HSE06 hybrid DFT run on TiMoAlC (space group P63mc), neutral Mo vacancy, 32-atom cell, from the pure elements (remark: doubtful: it includes the strain energy of another functional's geometry) finished: defect formation enthalpy ΔHf = 3.50 eV
GGA-PBEsol run on Hf2Au3Cu (space group P4mm) finished: volume per atom = 17.2 Å³ per atom
HSE12s run on L12 TiPt3 (space group Pm-3m), Cr(Ti) center, 1 of 8 replaced finished: near-EF spin polarization = 23.51 %, total spin magnetic moment of the cell = 4.133 μB, maximum local spin moment = 3.974 μB
r2SCAN+D3(BJ) run on NbSn2S3Se3 (space group P3m1), Cl(Se) center (site 1 of 3), 1 of 12 replaced finished: a-axis lattice constant = 3.651 Å, unit cell dimension c = 18.22 Å, mean distance between the dopant and its 3 nearest neighbours = 2.759 Å, lattice volume change on a per-atom basis = 1.028 %
GGA-PBEsol run on Sc2In3 (space group P4/m), (100) surface plane, 10.6 Å thick layer finished: work function Φ = 3.85 eV
GGA-PBEsol run on LiTlZnSe2 (space group C2/m), (010) surface plane, 4.1 Å thick layer finished: ionization potential (IP) = 5.13 eV
MACE-MPA-0+D3(BJ) (machine-learned potential) run on Cd7HgS7Se (space group Cm), neutral V(S) center (site 4 of 5), 32-atom simulation cell, with respect to the elemental phases finished: defect formation enthalpy ΔHf = 2.71 eV
r2SCAN+SOC run on HfZrPd4In2 (space group P-6m2), neutral Zr interstitial, 32-atom cell finished: DOS within ~0.4 eV of EF = 0.505 states/eV per atom
rev-vdW-DF2 run on HfZrS3Te (space group P-3m1), neutral S(Hf) center, 36-atom simulation cell, with respect to the elemental phases (remark: doubtful: it includes the strain energy of another functional's geometry) finished: defect formation enthalpy ΔHf = 6.50 eV
optPBE-vdW run on Ga4Al2N5P (space group Cm), C(P) center, 1 of 6 replaced (remark: doubtful) finished: total spin magnetic moment of the cell = 0.335 μB, maximum local spin moment = 0.075 μB
vdW-DF-C09 run on Ni3Al8 (space group C2/m), Au(Ni) center (next to 12 Al), 1 of 9 replaced finished: DOS within ~0.4 eV of EF = 0.473 states/eV per atom
vdW-DF-C09 run on Cu5In (space group Cmmm), (100) surface plane, 3.8 Å thick layer (remark: doubtful: it includes the strain energy of another functional's geometry) finished: E_surf = 1.78 J m-2
MACE-MPA-0 (machine-learned potential) run on Y6RhZn5 (space group Cmmm) finished: volume per atom = 22.3 Å³ per atom
DFT-LDA run on Na2Cu2CrTe4 (space group C2/m), (010) surface plane, 5.9 Å thick layer finished: work function Φ = 4.31 eV
B3LYP run on SbTeI (antimony telluride iodide) (space group C2/m) finished: calculated widest band gap in the vicinity of the Fermi level = 1.716 eV, calculated energy of the lowest unoccupied state relative to the highest occupied state = 1.716 eV [lab value: SbTeI (phase not stated): optical gap = 1.28 eV (in the basal plane, light polarised E perpendicular to c)]
GGA-PBEsol run on MgPd2Cu, (110) film, about 11 Å thick, with Mn for the outermost Cu finished: net magnetization = 0.44 μ_B/atom
GGA-PBEsol run on Hf2AsP (space group R-3m) finished: elastic stiffness constant C13 = 110.8 GPa, elastic stiffness constant C33 = 210.5 GPa, elastic stiffness constant C44 = 119.5 GPa, Hill-averaged Poisson ratio = 0.273, longitudinal sound velocity vl (polycrystalline) = 4.815 km/s, shear sound speed (polycrystalline) = 2.692 km/s
r2SCAN+D4 run on Cd2ZnTe3 (space group C2) finished: conduction-band effective mass = 0.10 m0
GGA-PBEsol run on SrTeH2F4 (space group P-1) finished: enthalpy of formation = -1.70 eV atom⁻¹
HSE06 hybrid DFT run on Sr2CuO3 (distrontium copper trioxide) (space group Immm), Sb(Cu) center, 1 of 5 replaced (remark: doubtful: the average over energy may be far from the value at the Fermi level itself, and can even change the other way) finished: DOS within ~0.4 eV of EF = 0.107 states/eV per atom
HSE06 hybrid DFT run on FePt2, (10-10)-oriented film, with a thickness of about 13 Å finished: work function Φ = 4.90 eV
GGA-PBEsol run on periclase (magnesia), magnesium-site vanadium, 1 of 27 replaced finished: calculated energy of the lowest unoccupied state relative to the highest occupied state = 0.856 eV
r2SCAN+rVV10 run on NbTe2 (niobium(IV) telluride), Fe(Nb) center in a sheet, 1 of 12 replaced (remark: doubtful: the moment doesn't fit the electron count, so bands are partly filled on this k-mesh) finished: total spin magnetic moment of the cell = 8.808 μB, maximum local spin moment = 2.432 μB
vdW-DF3-opt1 run on NbW3S6Se2 (space group P-6m2), neutral V(W) center (site 2 of 2), cell size N_atoms = 36 finished: DOS within ~0.4 eV of EF = 0.289 states/eV per atom
r2SCAN+D4 run on Ca2BN2F (space group Pnma), (001) surface, 9.9 Å film finished: E_surf = 0.96 J m-2
r2SCAN+rVV10 run on MgNiF5 (space group C2/c), neutral O interstitial, 28-atom cell, from the pure elements (remark: not the ground state; doubtful: it includes the strain energy of another functional's geometry) finished: defect formation enthalpy ΔHf = 2.18 eV
DFT-LDA run on Ni3Cu3Al2 (space group R3m), Pt substituting for Cu (next to 4 Al, 1 Cu and 3 Ni), 1 in 12 (remark: doubtful: it includes the strain energy of another functional's geometry) finished: ΔE_sub = -0.81 eV
GGA-PBEsol run on K2AuBr5 (space group I4mm) finished: harmonic mean of the directional hole effective masses = 0.323 m0
GGA-PBEsol run on La5Si2Sb (space group Fmmm), Ga(Si) center, 1 of 8 replaced finished: a-axis lattice constant = 11.38 Å, b-axis lattice constant = 11.40 Å, unit cell dimension c = 13.98 Å, average distance from the dopant site to its nearest neighbor = 2.716 Å, lattice volume change on a per-atom basis = 0.180 %
HSE06 hybrid DFT run on Mg2CdZn2O5 (space group C2), neutral V(Mg) center, cell size N_atoms = 30 finished: calculated widest band gap in the vicinity of the Fermi level = 1.812 eV, calculated energy of the lowest unoccupied state relative to the highest occupied state = 0.135 eV, total spin magnetic moment of the cell = 2 μB, maximum local spin moment = 0.618 μB
GGA-PBEsol run on NaCl-type plutonium monosulphide, N(S) center, 1 of 16 replaced (remark: doubtful) finished: ΔE_sub = 1.59 eV
GGA-PBEsol run on Lu4As2SbBi (space group P2/m) finished: volume per atom = 24.9 Å³ per atom